{"compound": "lead(IV) sulfide", "space_group": "I4/mcm, #140", "method": "DFT (r2SCAN)", "atomic volume [Å3/atom]": 23.8}
{"compound": "CsKAu2Cl8", "space_group": "C2", "system": "1 + 1 superlattice", "method": "LAK", "remark": "doubtful: it includes the strain energy of another functional's geometry", "E_form [eV/atom]": -1.20}
{"compound": "vanadium monoboride", "space_group": "Pnma, #62", "method": "LAK", "density of states within about 0.4 eV of the Fermi energy [states/eV per atom]": 0.273}
{"compound": "Ba2La4FeCo", "space_group": "R3m", "system": "1 + 1 superlattice", "method": "r2SCAN+rVV10", "E_form [eV/atom]": 0.22}
{"compound": "SrAgIn2Sn", "space_group": "I4mm, #107", "method": "r2SCAN+SOC", "calculated bandgap [eV]": 0.00}
{"compound": "TaCoIr", "space_group": "Pmma, #51", "system": "(2,2) superlattice", "method": "SG4", "density of states within about 0.4 eV of the Fermi energy [states/eV per atom]": 0.637}
{"compound": "Hf6Ge2N", "space_group": "P-31m, #162", "method": "DFT (r2SCAN)", "E_form [eV/atom]": -0.49}
{"compound": "Ag2BiSb", "space_group": "Pmma, #51", "system": "(1,1) superlattice", "method": "DFT (r2SCAN)", "atomic volume [Å3/atom]": 23.8}
{"compound": "Sn3Se", "space_group": "Pmm2", "method": "DFT (r2SCAN)", "atomic volume [Å3/atom]": 28.0}
{"compound": "HfLi2Ag2Hg", "space_group": "Cm, #8", "method": "DFT (r2SCAN)", "calculated bandgap [eV]": 0.00}
{"compound": "NiSiGe", "space_group": "P4/nmm", "system": "1 + 1 superlattice", "method": "HISS", "K0 [GPa]": 153}
{"compound": "Ni2In-type Zr2Al", "method": "MACE-MPA-0 (machine-learned potential)", "E_form [eV/atom]": -0.36}